First-principles data

compound & case & method & remark & result \\
\hline
vacuum-separated HfO2 (001) slab containing 2 cation planes and constructed from the non-centrosymmetric orthorhombic structure (space group Pca2_1) & polar axis: c, cell area: 26 Å², H2O uptake: 2 per face per cell, face labels: as-cut polarization & r2SCAN+rVV10 & not checked against measurements; the film left that phase as it relaxed, and what it became depends on the search & slab energy in excess of the bulk crystal and free H2O at 0 K, divided by the total area of both surfaces -0.187 J/m2; energy with respect to the bulk monoclinic (P21/c) phase and isolated H2O at 0 K -108.3 meV per cation \\
vacuum-separated ZrO2 (010) slab containing 2 cation planes and constructed from the non-centrosymmetric orthorhombic structure (space group Pca2_1) & polar axis along c, in-plane lattice parameters relaxed, areas refer to the as-cut cell, clean surfaces & PBEsol on r2SCAN+rVV10 geometries & not checked against measurements; the film left that phase as it relaxed, and what it became depends on the search & surface excess energy per unit area relative to the parent crystal, averaged over both sides 0.702 J/m2; relative energy with the bulk monoclinic (P21/c) phase set to zero 639.6 meV per cation; absolute vacuum-level difference between the two surfaces 0.00 eV \\
free-standing (111) slab of monoclinic (P21/c) Hf0.5Zr0.5O2 with 2 cation layers & ordered in alternate Hf and Zr planes, lattice relaxed in the film plane, areas from the initial cut, zero adsorbate coverage & LDA on r2SCAN+rVV10 geometries & not checked against measurements; the film left that phase as it relaxed, and what it became depends on the search & surface excess energy per unit area relative to the parent crystal, averaged over both sides 0.973 J/m2; relative energy with the bulk monoclinic (P21/c) phase set to zero 743.6 meV per cation; absolute vacuum-level difference between the two surfaces 0.00 eV \\